Calculated properties

compound	symmetry	system	functional	N(E) within ~0.4 eV of EF [states/eV per atom]
Ge₄As₇N	R3, #146	on the lattice of Si4As7N	HSEsol	0.178